DFT results

polar orthorhombic HfO$_{2}$ (No. 29) with 6.25% of the anions replaced by N and 3.12% of the O sites vacant to balance charge, stress-free, Hf32O58N4 cell, lowest unconstrained path found for polarization reversal in 32 formula units | HSE06 on r²SCAN+rVV10 geometries (remark: not checked against measurements) | polarization reversal barrier: 29.3 meV per formula unit
polar orthorhombic (Pca21) Hf0.5Zr0.5O2 with Bi on 12.5% of the cation sites and compensating vacancies on 3.12% of the O sites, stress-free, one quasi-random Hf14Zr14Bi4O62 cell, uniform polarization reversal with the polar and spacer layers swapping roles | r2SCAN meta-GGA (remark: not checked against measurements) | polarization reversal barrier: 32.7 meV per formula unit | energy of the switched state relative to the initial state, with the dopant sites unchanged: 23.8 meV per formula unit | ferroelectric polarization P$_{s}$ along c, half of the total reversal 2P_s: 37.1 μC/cm²
wurtzite GaN with 8.33% La on the cation sublattice, (0001) film at -1% biaxial strain, one quasi-random Ga44La4N48 cell, uniform polarization reversal through the layered hexagonal structure | r²SCAN+rVV10 (remark: not checked against measurements) | polarization reversal barrier: 536.1 meV per formula unit | energy of the switched state relative to the initial state, with the dopant sites unchanged: 1.0 meV per formula unit | ferroelectric polarization P$_{s}$ along c, half of the total reversal 2P_s: 130.7 μC/cm²
polar Pca2₁ Hf$_{0.5}$Zr$_{0.5}$O$_{2}$ containing La on 6.25% of cation sites together with compensating O-site vacancies on 1.56% of O sites, (111) film at -1% biaxial strain, one quasi-random Hf15Zr15La2O63 cell, uniform polarization reversal with the polar and spacer layers swapping roles | DFT-LDA (remark: not checked against measurements) | polarization reversal barrier: 46.2 meV per formula unit | energy of the switched state relative to the initial state, with the dopant sites unchanged: 31.5 meV per formula unit | ferroelectric polarization P$_{s}$ along c, half of the total reversal 2P_s: 50.8 μC/cm²
wurtzite AlN with 8.33% Gd on the cation sublattice, (0001) film at -1% biaxial strain, one quasi-random Al44Gd4N48 cell, uniform polarization reversal through the layered hexagonal structure | r2SCAN meta-GGA (remark: not checked against measurements) | polarization reversal barrier: 501.8 meV per formula unit | energy of the switched state relative to the initial state, with the dopant sites unchanged: 0.8 meV per formula unit
wurtzite Al$_{0.75}$Sc$_{0.25}$N with 2.08% In on the cation sublattice, stress-free, one quasi-random Al35Sc12InN48 cell, lowest unconstrained path found for polarization reversal in 48 formula units | HSE06 on r²SCAN+rVV10 geometries (remark: not checked against measurements) | polarization reversal barrier: 75.1 meV per formula unit
wurtzite-type AlN doped with calcium on 4.17% of the cation sites and oxygen on 4.17% of the anion sites, stress-free, one quasi-random Al46Ca2N46O2 cell, uniform polarization reversal through the layered hexagonal structure | r2SCAN meta-GGA (remark: not checked against measurements) | polarization reversal barrier: 223.5 meV per formula unit | energy of the switched state relative to the initial state, with the dopant sites unchanged: 3.2 meV per formula unit | ferroelectric polarization P$_{s}$ along c, half of the total reversal 2P_s: 129.1 μC/cm²
Y-doped polar orthorhombic ZrO$_{2}$ (Pca2₁) with Y on 6.25% of cation sites, compensating vacancies on 1.56% of O sites, and the dopants filling adjacent cation planes normal to b in turn, stress-free, Zr30Y2O63 cell, lowest unconstrained path found for polarization reversal in 32 formula units | GGA-PBEsol (remark: not checked against measurements) | polarization reversal barrier: 20.1 meV per formula unit
polar orthorhombic (Pca21) ZrO2 with Co on 6.25% of the cation sites and compensating vacancies on 3.12% of the O sites, stress-free, one quasi-random Zr30Co2O62 cell, uniform polarization reversal with the polar and spacer layers swapping roles | HSE06 on r²SCAN+rVV10 geometries (remark: not checked against measurements) | polarization reversal barrier: 45.6 meV per formula unit
polar orthorhombic (Pca21) Hf0.5Zr0.5O2 with Sc on 6.25% of the cation sites and F on 3.12% of the anion sites, stress-free, one quasi-random Hf15Zr15Sc2O62F2 cell, lowest unconstrained path found for polarization reversal in 32 formula units | HSE06 on r²SCAN+rVV10 geometries (remark: not checked against measurements) | polarization reversal barrier: 59.8 meV per formula unit
polar Pca2₁ Hf$_{0.5}$Zr$_{0.5}$O$_{2}$ containing Dy on 6.25% of cation sites together with compensating O-site vacancies on 1.56% of O sites, stress-free, one quasi-random Hf15Zr15Dy2O63 cell, lowest unconstrained path found for polarization reversal in 32 formula units | GGA-PBEsol (remark: not checked against measurements) | polarization reversal barrier: 38.7 meV per formula unit
polar orthorhombic (Pca21) Hf0.5Zr0.5O2 with Ni on 6.25% of the cation sites and compensating vacancies on 3.12% of the O sites, stress-free, one quasi-random Hf15Zr15Ni2O62 cell, uniform polarization reversal with oxygen crossing the cation planes, through Pbcm | HSE06 on r²SCAN+rVV10 geometries (remark: not checked against measurements) | polarization reversal barrier: 186.9 meV per formula unit
Zr-alloyed polar Pca2₁ HfO$_{2}$ with Zr on 50% of cation sites, stress-free, one quasi-random Hf16Zr16O64 cell, uniform polarization reversal with oxygen crossing the cation planes, through Pbcm | r²SCAN+rVV10 (remark: not checked against measurements) | polarization reversal barrier: 147.9 meV per formula unit | energy of the switched state relative to the initial state, with the dopant sites unchanged: 0.0 meV per formula unit | ferroelectric polarization P$_{s}$ along c, half of the total reversal 2P_s: 67.3 μC/cm²
Pca2₁ Hf$_{0.5}$Zr$_{0.5}$O$_{2}$ with Al on 3.12% and Ta on 3.12% of the cation sites, stress-free, one quasi-random Hf15Zr15AlTaO64 cell, uniform polarization reversal with the polar and spacer layers swapping roles | DFT-LDA (remark: not checked against measurements; another path to the same state is lower) | polarization reversal barrier: 117.2 meV per formula unit
wurtzite GaN co-doped with Ca (8.33% of cation sites) and Ti (8.33% of cation sites), stress-free, one quasi-random Ga40Ca4Ti4N48 cell, uniform polarization reversal through the layered hexagonal structure | r²SCAN+rVV10 (remark: not checked against measurements) | polarization reversal barrier: 350.2 meV per formula unit | energy of the switched state relative to the initial state, with the dopant sites unchanged: 9.0 meV per formula unit | ferroelectric polarization P$_{s}$ along c, half of the total reversal 2P_s: 127.7 μC/cm²
Ti-alloyed polar Pca2₁ Hf$_{0.5}$Zr$_{0.5}$O$_{2}$ with Ti on 3.12% of cation sites, stress-free, one quasi-random Zr16Hf15TiO64 cell, uniform polarization reversal with oxygen crossing the cation planes, through Pbcm | DFT-LDA (remark: not checked against measurements) | polarization reversal barrier: 140.2 meV per formula unit | energy of the switched state relative to the initial state, with the dopant sites unchanged: 0.0 meV per formula unit | ferroelectric polarization P$_{s}$ along c, half of the total reversal 2P_s: 66.8 μC/cm²
ZnO in the wurtzite structure, stress-free, lowest unconstrained path found for polarization reversal in 48 formula units | r2SCAN meta-GGA (remark: not checked against measurements) | polarization reversal barrier: 61.9 meV per formula unit
polar orthorhombic (space group No. 29) ZrO$_{2}$ co-substituted with Al (3.12% of cation sites) and Sc (3.12% of cation sites) plus compensating O-site vacancies (1.56% of O sites), stress-free, one quasi-random Zr30AlScO63 cell, uniform polarization reversal through the tetragonal structure | r²SCAN+rVV10 (remark: not checked against measurements) | polarization reversal barrier: 40.3 meV per formula unit | energy of the switched state relative to the initial state, with the dopant sites unchanged: 32.3 meV per formula unit | ferroelectric polarization P$_{s}$ along c, half of the total reversal 2P_s: 46.6 μC/cm²
wurtzite AlN with 66.7% Ga on the cation sublattice, stress-free, one quasi-random Ga32Al16N48 cell, lowest unconstrained path found for polarization reversal in 48 formula units | r²SCAN+rVV10 (remark: not checked against measurements) | polarization reversal barrier: 112.9 meV per formula unit
polar Pca2₁ Hf$_{0.5}$Zr$_{0.5}$O$_{2}$ containing Ga on 6.25% of cation sites together with compensating O-site vacancies on 1.56% of O sites, stress-free, one quasi-random Hf15Zr15Ga2O63 cell, uniform polarization reversal with oxygen crossing the cation planes, through Pbcm | r²SCAN+rVV10 (remark: not checked against measurements) | polarization reversal barrier: 139.6 meV per formula unit | energy of the switched state relative to the initial state, with the dopant sites unchanged: 7.7 meV per formula unit | ferroelectric polarization P$_{s}$ along c, half of the total reversal 2P_s: 71.3 μC/cm²
wurtzite Al$_{0.75}$Sc$_{0.25}$N:Zr with 6.25% cation-site substitution and 2.08% of cation sites vacant for charge compensation, stress-free, one quasi-random Al32Sc12Zr3N48 cell, lowest unconstrained path found for polarization reversal in 48 formula units | HSE06 on r²SCAN+rVV10 geometries (remark: not checked against measurements) | polarization reversal barrier: 50.1 meV per formula unit
wurtzite Al$_{0.67}$Sc$_{0.33}$N with 12.5% Y on the cation sublattice, stress-free, one quasi-random Al26Sc16Y6N48 cell, lowest unconstrained path found for polarization reversal in 48 formula units | GGA-PBEsol (remark: not checked against measurements) | polarization reversal barrier: 45.5 meV per formula unit
Pca2₁ ZrO$_{2}$ with Gd on 6.25% and Nb on 6.25% of the cation sites, stress-free, one quasi-random Zr28Gd2Nb2O64 cell, uniform polarization reversal with the polar and spacer layers swapping roles | DFT-LDA (remark: not checked against measurements) | polarization reversal barrier: 30.9 meV per formula unit | energy of the switched state relative to the initial state, with the dopant sites unchanged: -1.7 meV per formula unit | ferroelectric polarization P$_{s}$ along c, half of the total reversal 2P_s: 56.1 μC/cm²
wurtzite GaN with Mg on 25% of the cation sites and Ti on 25% of the cation sites, stress-free, one quasi-random Ga24Mg12Ti12N48 cell, lowest unconstrained path found for polarization reversal in 48 formula units | DFT-LDA (remark: not checked against measurements) | polarization reversal barrier: 83.2 meV per formula unit
polar orthorhombic (Pca21) HfO2 with Ta on 12.5% of the cation sites and N on 6.25% of the anion sites, stress-free, one quasi-random Hf28Ta4O60N4 cell, uniform polarization reversal with oxygen crossing the cation planes, through Pbcm | r²SCAN+rVV10 (remark: not checked against measurements) | polarization reversal barrier: 150.8 meV per formula unit | energy of the switched state relative to the initial state, with the dopant sites unchanged: 4.1 meV per formula unit | ferroelectric polarization P$_{s}$ along c, half of the total reversal 2P_s: 67.8 μC/cm²
wurtzite AlN with 16.7% B on the cation sublattice, stress-free, one quasi-random Al40B8N48 cell, lowest unconstrained path found for polarization reversal in 48 formula units | r²SCAN+rVV10 (remark: not checked against measurements) | polarization reversal barrier: 81.3 meV per formula unit
polar orthorhombic (Pca21) ZrO2 with Yb on 6.25% of the cation sites and compensating vacancies on 1.56% of the O sites, stress-free, one quasi-random Zr30Yb2O63 cell, uniform polarization reversal with the polar and spacer layers swapping roles | HSE06 on r²SCAN+rVV10 geometries (remark: not checked against measurements) | polarization reversal barrier: 32.8 meV per formula unit
Pca2₁ ZrO$_{2}$ with Lu on 6.25% and Nb on 6.25% of the cation sites, stress-free, one quasi-random Zr28Lu2Nb2O64 cell, uniform polarization reversal with the polar and spacer layers swapping roles | GGA-PBEsol (remark: not checked against measurements; another path to the same state is lower) | polarization reversal barrier: 97.7 meV per formula unit
wurtzite Ga0.75Sc0.25N with compensating vacancies on 2.08% of the cation sites and compensating vacancies on 2.08% of the N sites, stress-free, one quasi-random Ga35Sc12N47 cell, lowest unconstrained path found for polarization reversal in 48 formula units | r2SCAN meta-GGA (remark: not checked against measurements) | polarization reversal barrier: 83.6 meV per formula unit
polar orthorhombic (Pca21) ZrO2 with Y on 6.25% of the cation sites and Ta on 6.25% of the cation sites, (001) film at -2% biaxial strain, one quasi-random Zr28Y2Ta2O64 cell, uniform polarization reversal with oxygen crossing the cation planes, through Pbcm | r²SCAN+rVV10 (remark: not checked against measurements) | polarization reversal barrier: 116.1 meV per formula unit | energy of the switched state relative to the initial state, with the dopant sites unchanged: -0.3 meV per formula unit | ferroelectric polarization P$_{s}$ along c, half of the total reversal 2P_s: 65.0 μC/cm²
polar orthorhombic (Pca21) Hf0.5Zr0.5O2 with Al on 6.25% of the cation sites and compensating vacancies on 1.56% of the O sites, (001) film at -1% biaxial strain, one quasi-random Hf15Zr15Al2O63 cell, uniform polarization reversal with oxygen crossing the cation planes, through Pbcm | r²SCAN+rVV10 (remark: not checked against measurements) | polarization reversal barrier: 135.8 meV per formula unit | energy of the switched state relative to the initial state, with the dopant sites unchanged: 13.5 meV per formula unit | ferroelectric polarization P$_{s}$ along c, half of the total reversal 2P_s: 71.4 μC/cm²
polar Pca2₁ ZrO$_{2}$ containing Sc on 6.25% of cation sites together with compensating O-site vacancies on 1.56% of O sites, (001) film at +2% biaxial strain, one quasi-random Zr30Sc2O63 cell, lowest unconstrained path found for polarization reversal in 32 formula units | GGA-PBEsol (remark: not checked against measurements; the path passes a structure below both polar states) | polarization reversal barrier: 13.3 meV per formula unit